Calculated properties

rhombohedral LiRuC2O6 (space group #148) by PET-OMat-S (machine-learned potential) → volume per atom 10 Å3/atom
monoclinic Pd4AuIn (space group #12), -0.8% biaxial strain parallel to (001) by r2SCAN meta-GGA → largest In–ligand distance in the first coordination shell 2.909 Å, ε_⊥ (normal to the (001) plane) 1.132 %
hexagonal LaPdGa (space group #187) by RPA@r2SCAN → formation enthalpy -0.8 eV/atom
orthorhombic Li3NpO4 (space group #69) by DFT (PBEsol) → formation enthalpy -2.4 eV/atom